ReAgAl (P4/nmm, #129) / PBE / net magnetic moment μ 0.0 μ_B/atom
GaBrCl2 (C2/m, #12) / rev-vdW-DF2 / net magnetic moment μ 0.0 μ_B/atom
Zr3Fe8Cd (R3m) / r2SCAN / net magnetic moment μ 1.3 μ_B/atom
ZnZrTe (P4/nmm, #129) / r2SCAN+D4 (remark: the magnetic order is undecided) / net magnetic moment μ 0.1 μ_B/atom